DFT results

PET-MAD (a learned potential, grain ang: 16, relaxed ang: 12) run on Σ9(221) grain boundary in Cu with O at interstitial sites 1 and 2 and substitutional O at the tight site finished: segregation energy per defect = -0.76 eV, boundary energy = -1.04 J/m², excess volume = 1.51 Å
PET-MAD (a learned potential) run on Cu Σ13(320) GB with S substituted for Cu at the open site finished: segregation energy per defect = -0.613 eV, excess volume = 1.04 Å